Simulation summary

| Compound | Symmetry | Case | Theory | Remark | Result |
|---|---|---|---|---|---|
| InGaO3 | R-3 | +1.2% biaxial strain in the (0001) plane | PET-MAD-S 1.6 (machine-learned potential) | - | energy relative to the unstrained cell 3.906 meV/atom; mean in-plane stress, positive in tension 4.620 GPa |
| YGaSc2In2N6 | C2, #5 | under an applied pressure of 2 GPa | PBE | - | volume 12.3 Å³ per atom |
| In3GaS4 | - | sheet, -0.5% biaxial strain in its plane | PBE+D3 | - | hole mass (harmonic mean over directions) 3.457 m_e |
| Nb2SnMoS8 | - | 2D form, uniaxial strain of +3.2% parallel to the shortest primitive vector | RPBE | - | density of states within about 0.2 eV of the Fermi level 0.429 states/eV per atom |
| CrOBr | - | 2D form, both in-plane lattice constants changed by -1.5% | optB86b-vdW | - | ionization potential 5.15 eV |
| SbIn2Bi3 | P-6m2, #187 | +3% equibiaxial strain in (10-10) | PBE | doubtful: the k-mesh, or the interpolation on it, may be too coarse | density of states within about 0.2 eV of the Fermi level 0.615 states/eV per atom |
| Ag6ZnTl | P4/mmm | - | PET-OMAD-S (machine-learned potential) | - | bulk modulus 92 GPa |
| PbCaHf2O6 | I-42m, #121 | - | LDA | doubtful: it includes the strain energy of another functional's geometry | formation energy -3.24 eV per atom |